First-principles data

Formula & Space group & Theory & Electron effective mass [electron masses] \\
\hline
tetragonal CuAg2InTiSe4 & P-42m & PBEsol & 0.65 \\
monoclinic SrLa2SnO6 & P21/c & LDA & 0.50 \\